First-principles data

In-doped wurtzite Ga0.75Sc0.25N with In on 8.33% of cation sites, fully relaxed, single Ga32Sc12In4N48 SQS; r2SCAN (remark: not checked against measurements); kt2 (electromechanical coupling) 6.7 %
amorphous Si3N4, surface groups: 4.3 NH2/nm² + 4.3 NH/nm², reaction N-H* + Ge2H6 → N-GeH2(GeH3)* + H2, supercell area 1.16 nm², p_gas = 10 Pa; transition-state theory on ωB97M-V//r2SCAN+rVV10 (remark: r2SCAN+rVV10 missed its lab check on sticking probabilities; its edge-sharing tetrahedra may be unusually reactive; one patch of a glass that a learned potential made; the slab has a lower form; with estimated vibrations); log10(r_net / s⁻¹) per site at 150 °C, competing reactions neglected -16.9; log10(r_net / s⁻¹) per site at 250 °C, competing reactions neglected -13.5; log10(r_net / s⁻¹) per site at 350 °C, competing reactions neglected -11.2; log10(r_net / s⁻¹) per site at 450 °C, competing reactions neglected -9.5
low-density amorphous structure of InGaZnO4 at 5.24 grams per cubic centimetre, O atom (bonded to 2 Ga and 1 Zn at 1.83 to 1.93 Å), quenched, defect-free, sample ID 3; HSE06 on r2SCAN geometries (remark: such values missed their lab check; a learned potential made the glass); C_Q (e²qQ/h) of ¹⁷O 4.33 MHz
In-Zn-O in the amorphous phase (In:Zn at. ratio 2:1), O atom (bonded to 2 In and 1 Zn; to 3 In and 1 Zn without the defect; 2.64 Å from the defect) at interstitial H (charge -1; as H on metal; nearest metals In at 1.8 Å, In at 1.9 Å, Zn at 2.9 Å, In at 3.0 Å and Zn at 3.4 Å); r2SCAN (remark: not checked against measurements; a learned potential made the glass; usually not the lowest form at this charge; without the cell's charged background, about 0.2 eV higher per unit of positive charge; with the core hole its sign may differ); O 1s BE shift (initial state only) vs. mean O BE of the defect-free film -0.43 eV; initial-state contribution to the O 1s binding energy shift, referenced to the same atom with no defect present -0.19 eV
NiAl (Pm-3m), random distribution of nickel vacancies, 2.8 defects per 100 lattice sites, i.e. 6% of the Ni sublattice; PBEsol; typical Ni–Ni nearest-neighbor distance 2.82 angstrom; typical nearest-neighbor distance from Ni to Al 2.46 angstrom; typical Al–Al nearest-neighbor distance 2.83 angstrom
gas-phase dissociative ionization e⁻ + Ir(PMe3) → Ir⁺ + PMe3 + 2 e⁻; CCSD(T)//ωB97X-D3(BJ) (remark: not checked against measurements; a large triples correction; a ground state's spin is unsure); thermochemical threshold Eth(0 K) 11.51 eV
pristine iridium (111) substrate, intact adsorbed CoCp2, adsorption density 0.98 nm⁻²; r2SCAN on r2SCAN+rVV10 geometries (remark: partly dissociated, with a bond stretched by over 18%); WF after adsorption 3.79 eV
diamond cubic Si (Fd-3m), Ga on Si's site next to a vacancy of Si, charge +1, atom: Ga with 3 Si at 2.37 Å, part of the defect; r2SCAN ΔSCF (remark: such values missed their lab check, which had only other elements; one k-point can split like atoms by about 0.3 eV); Ga 2p core-level shift with respect to Ga_Si in the -1 charge state 1.37 eV; initial-state Ga 2p binding-energy shift with respect to the Ga_Si defect with charge -1 1.30 eV; final-state relaxation contribution to the Ga 2p BE shift (reference: Ga on the Si sublattice at charge -1) 0.07 eV
4H-SiC, defect pair of an O interstitial and an O interstitial, 4H polytype, charge -1, spin 1/2, about C1 symmetry, nucleus: Si with 2 O at 1.63 to 1.75 Å and 3 C at 1.87 to 1.95 Å, 1.95 Å from the atom with the most spin; DD-PBE0 on HSE06 geometries (remark: this charge is never the stable one); N↑ − N↓ in the atom's Voronoi cell 0.016 electrons
gas-phase dissociative electron attachment e⁻ + GaH(NMe2)2 → Ga(NMe2)2⁻ + H; B2GP-PLYP-D3(BJ)//ωB97X-D3(BJ) (remark: not checked against measurements); thermochemical threshold Eth(0 K) 1.85 eV
amorphous HfF4, reaction Hf(hfac)* + F* + Hhfac(g) → Hf(hfac)2* + HF(g) at a top Hf atom (originally bonded to 6 F), 1.39 nm² cell; HSE06-D3(BJ)//r2SCAN+rVV10 (remark: not checked against measurements; a state may be metastable; one site of one small amorphous model); energy change on ligand uptake 0.04 eV
V_O with added H near the a-HfO2/a-InGaZn4O7 interface, 1.8 Å into the a-InGaZn4O7 from interface 1; r2SCAN (remark: one site in one model; a lower structure may be missing; the passivant doesn't stay bonded at the defect; not checked against measurements); Eb(H) referenced to H interstitial 5.8 Å inside a-InGaZn4O7, bound > 0, EF = EV of a-InGaZn4O7 0.32 eV; H binding energy relative to interstitial H 5.8 Å into a-InGaZn4O7, positive if bound, EF at the CBM of a-InGaZn4O7 0.32 eV
Br-loss channel forming InH⁻ in DEA to gaseous InHBr; r2SCAN-D4//ωB97X-D3(BJ) (remark: not checked against measurements); thermochemical threshold Eth(0 K) 2.01 eV
a-SiO2 (4.1 OH/nm²), reaction [C2H3O2]* + WF6 → F* + [C2H3O2]WF5 at a full inhibitor layer of acetic acid (bound by AcOH + OH* → C2H3O2* + H2O; 3.4 per nm²), 1.45 nm² surface unit cell; r2SCAN+rVV10 (remark: an unconfirmed saddle; one patch of a glass that a learned potential made; the slab has a lower form); Bader net atomic charge of the reacting Si at the saddle point 3.35 e; Bader net atomic charge of the reacting O at the saddle point -1.31 e; Bader net atomic charge of the reacting W at the saddle point 3.42 e; Bader net atomic charge of the reacting F at the saddle point -0.77 e
Ne + Cr system (two neutral atoms in free space), lowest electronic state found, relative to the separated-atom limit; scalar-relativistic LDA (remark: not checked against measurements); interaction potential at an internuclear distance of 0.9 Å 68.22 eV; interaction potential at an internuclear distance of 1 Å 45.32 eV; interaction potential at an internuclear distance of 1.1 Å 28.60 eV; interaction potential at an internuclear distance of 1.2 Å 17.79 eV; interaction potential at an internuclear distance of 1.3 Å 11.01 eV; interaction potential at an internuclear distance of 1.4 Å 6.877 eV
polar Pca2₁ phase of HfO2 with 3.12 cat.% Mg and compensating vacancies on 1.56% of O sites, (111) epitaxial film, biaxial strain of +1%, alloy modelled by one Hf31MgO63 SQS, spatially uniform switching by oxygen transit through the metal planes, via Pbcm; r2SCAN+rVV10; V/N_cation at the transition state 32.96 Å³; calculated VBM–CBM gap (at the transition state) 4.0 eV
aqueous conversion of [TiO(C2H3O2)(OH)3(H2O)]²⁻ (distorted octahedral, singlet, ligand bound by 1 carboxyl O) to [TiO(C2H3O2)(OH)3]²⁻ (square pyramidal, singlet, ligand bound by 1 carboxyl O), balanced by liquid water; ligand, in any protonation state: acetate; ωB97M-V/SMD//B3LYP-D4 with no outer waters (remark: not checked against measurements); standard Gibbs energy change (ΔG°, 25 °C) -13.5 kJ mol⁻¹
one Ta atom on free-standing monolayer h-BN with a 21.8° tilt boundary of pentagons and heptagons, with N-N bonds; rev-vdW-DF2 on r2SCAN+rVV10 geometries (remark: the same calculation in r2SCAN+rVV10 missed its lab check); E_ads at the most favorable site, referenced to the isolated atom, positive for binding 4.88 eV; ETS − E_free atom for penetration through the sheet -0.03 eV; most favourable site energy, adatom on the perfect sheet taken as zero -4.22 eV; transition-state energy for passing through the sheet, relative to an adatom on the pristine sheet 0.63 eV
wurtzite AlN with Zn on 8.33% of the cation sites and Zr on 8.33% of the cation sites, stress-free, one quasi-random Al40Zn4Zr4N48 cell, lowest unconstrained path found for polarization reversal in 48 formula units; r2SCAN (remark: not checked against measurements); transition-state energy for polarization switching, relative to the initial polar state 82.8 meV per formula unit
C + W system (two neutral atoms in free space), different orbitals for different spins, lowest state found; scalar-relativistic r2SCAN; expectation value of S² at a separation of 0.5 Å 0.00; expectation value of S² at a separation of 0.6 Å 2.00; expectation value of S² at a separation of 0.7 Å 2.00; expectation value of S² at a separation of 0.8 Å 2.00; expectation value of S² at a separation of 0.9 Å 6.01; expectation value of S² at a separation of 1 Å 2.48
hydrogen-passivated (2×1) reconstruction of the germanium (001) surface, outside the reaction site, reaction NH3(g) → NH2* + H* (dissociative adsorption) at the two atoms of one dimer (bare Ge and bare Ge), surface cell area 2.56 nm²; HSE06-D3(BJ)//r2SCAN+rVV10 (remark: r2SCAN+rVV10 missed its lab check on barriers); activation energy with respect to the adsorbed reactant 1.32 eV; relative energy of the transition state (zero = separated reactants) 0.20 eV; reverse activation energy 1.28 eV
the gas-phase dissociative ionization e⁻ + ZrCl3(NEtMe) → ZrCl2(NEtMe) + Cl⁺ + 2 e⁻; B2GP-PLYP-D3(BJ)//ωB97X-D3(BJ) (remark: not checked against measurements); thermochemical threshold Eth(0 K) 17.98 eV
interstitial N2 molecule in amorphous In-Ga-Zn oxide (In:Ga:Zn = 1:1:4), adjacent to a void, where the charge 0 state is an N2 molecule with one N bound to Zn (2.44 Å) and one bound to no metal, Fermi energy at the conduction band edge, relative to gaseous N2; HISS (remark: a learned potential made the glass; not checked against measurements; without dispersion; one site in one model); defect formation energy, q = 0 1.08 eV
the reaction TiNBr* → TiN* + Br* on N/Ti-terminated TiN(100); harmonic transition-state theory on r2SCAN+rVV10//rev-vdW-DF2 (remark: the same calculation in rev-vdW-DF2 missed its lab check on barriers); 200 °C forward rate constant, log10(k/s⁻¹) -0.8; 300 °C forward rate constant, log10(k/s⁻¹) 1.5; 400 °C forward rate constant, log10(k/s⁻¹) 3.1; log10 of the backward rate constant in site⁻¹ s⁻¹ at 300 °C and unit coverages 11.8